DFT results

compound, space group, theory, result
(SClF2)(AsF6), "P21, No. 4", r2SCAN+D4, volume 15.0 Å³ per atom
lithium orthothiogermanate, "P-1, No. 2", r²SCAN, net magnetic moment 0.00 μB per atom
NbHTe2, "P63/mmc, No. 194", r2SCAN+rVV10, formation energy -0.55 eV per atom
Na5LuO4, "C2, No. 5", r²SCAN, volume 15.3 Å³ per atom